Simulation summary

(OH + H)/Si(100)-(2×1) (1 OH and 1 H per dimer, all OH on the same side of the row), aniline adsorbed, surface cell area 1.18 nm² by r2SCAN+rVV10 (remark: not checked against measurements) => E_ads of the molecule (negative = bound) -0.77 eV
methylated amorphous SiO2 with 2.8 Si-CH3/nm² and 1.4 OH/nm² (model of SiOCH), bis(ethylcyclopentadienyl)ruthenium adsorbed on a full inhibitor layer of butyl(dimethylamino)dimethylsilane (bound by SiMe2(nBu)(NMe2) + H* → SiC6H15* + C2H7N; 0.7 per nm²), surface cell area 1.45 nm² by ωB97M-V//r2SCAN+rVV10 (remark: not checked against measurements; one patch of a glass that a learned potential made; the slab may have a lower form) => E_ads of the molecule (negative = bound) -0.79 eV
amorphous Si3N4 with 4.3 NH2 and 4.3 NH per nm², MoCl5 adsorbed on a full inhibitor layer of pinacolborane (bound by HBpin + H* → BC6H12O2* + H2; 1.7 per nm²), less one molecule per cell,, 1.16 nm² cell by HSE06-D3(BJ)//r2SCAN+rVV10 (remark: not checked against measurements; one patch of a glass that a learned potential made; the slab has a lower form) => E_ads of the molecule (negative = bound) -1.67 eV
a-Al2O3 with a surface OH coverage of 7.2 per nm², dicarbonyl(cyclopentadienyl)(ethyl)ruthenium adsorbed, surface cell area 1.11 nm² by HSE06-D3(BJ)//r2SCAN+rVV10 (remark: not checked against measurements; includes a surface proton's move; one patch of a glass that a learned potential made; the slab has a lower form) => E_ads of the molecule (negative = bound) -1.04 eV
bare TiN(100), TiCl4 adsorbed on a full inhibitor layer of bis(dimethylamino)dimethylsilane (bound by SiMe2(NMe2)2 → SiC4H12N* + C2H6N*; 1.1 per nm²), less one molecule per cell,, 1.78 nm² cell by rev-vdW-DF2//r2SCAN+rVV10 (remark: not checked against measurements; its electronic state is in doubt) => E_ads of the molecule (negative = bound) -3.97 eV
hydroxylated ZrO2(-111) in the monoclinic phase, with 4.5 bridging OH/nm², methoxo(methyl)bis(methylcyclopentadienyl)hafnium adsorbed, surface cell area 1.33 nm² by optB88-vdW//r2SCAN+rVV10 (remark: not checked against measurements; includes a rearrangement of the surface) => E_ads of the molecule (negative = bound) -1.61 eV
bare Mo(110), H2 adsorbed, 1.12 nm² cell by rev-vdW-DF2//r2SCAN+rVV10 (remark: this method missed its lab check on desorption) => E_ads of the molecule (negative = bound) -0.40 eV
pristine W(110), HfI4 adsorbed on a full inhibitor layer of acetylacetone (enol) (bound by Hacac → C5H7O2* + ½ H2; 2.7 per nm²), surface cell area 1.48 nm² by rev-vdW-DF2//r2SCAN+rVV10 (remark: not checked against measurements) => E_ads of the molecule (negative = bound) -0.48 eV
amorphous TiO2 with 4.1 OH per nm², tetrakis(dimethylamido)titanium adsorbed, 1.46 nm² cell by optB88-vdW//r2SCAN+rVV10 (remark: not checked against measurements; one patch of a glass that a learned potential made) => E_ads of the molecule (negative = bound) -1.86 eV
bare Ru(0001), Hf(NO3)4 adsorbed on a full inhibitor layer of acetic acid (bound by AcOH → C2H3O2* + ½ H2; 7.6 per nm²), less one molecule per cell,, 1.57 nm² cell by r2SCAN+rVV10 (remark: not checked against measurements; the adsorbed precursor has a lower state, perhaps behind a barrier; the adsorbed precursor is ionized, so this holds only at about one per cell) => E_ads of the molecule (negative = bound) -0.81 eV
a-Ta2O5 with a surface OH coverage of 4.7 per nm², H2 adsorbed on a full inhibitor layer of acetylacetone (enol) (bound by Hacac + OH* → C5H7O2* + H2O; 3.1 per nm²), surface cell area 1.27 nm² by r2SCAN+rVV10 (remark: this method missed its lab check on layers' densities and losses; one patch of a glass that a learned potential made; the slab has a lower form) => E_ads of the molecule (negative = bound) -0.10 eV
pristine Cu(111), HfI4 adsorbed on a full inhibitor layer of 3-hexyne (bound by hexyne → C6H9* + ½ H2; 2.7 per nm²), less one molecule per cell,, surface cell area 1.48 nm² by optB88-vdW//r2SCAN+rVV10 (remark: not checked against measurements; the inhibitors move aside, over an unknown barrier) => E_ads of the molecule (negative = bound) -2.21 eV
a-HfO2 with a surface OH coverage of 6.7 per nm², tetrakis(ethylmethylamido)hafnium adsorbed on a full inhibitor layer of (dimethylamino)trimethylsilane (bound by SiMe3(NMe2) + H* → SiC3H9* + C2H7N; 2.5 per nm²), surface cell area 1.19 nm² by ωB97M-V//r2SCAN+rVV10 (remark: not checked against measurements; one patch of a glass that a learned potential made) => E_ads of the molecule (negative = bound) -1.13 eV
AlN(0001) with 3/4 ML NH2 and 1/4 ML NH3 on the top-layer Al atoms, HfCl4 adsorbed, surface cell area 1.00 nm² by HSE06-D3(BJ)//r2SCAN+rVV10 (remark: not checked against measurements; the polar slab has an unscreened field) => E_ads of the molecule (negative = bound) -1.99 eV
NH2/OH/NH-terminated amorphous Si2N2O (1.7, 3.4 and 3.4 groups/nm², respectively), Ge2H6 adsorbed, surface cell area 1.18 nm² by optB88-vdW//r2SCAN+rVV10 (remark: not checked against measurements; one patch of a glass that a learned potential made; the slab has a lower form) => E_ads of the molecule (negative = bound) -0.57 eV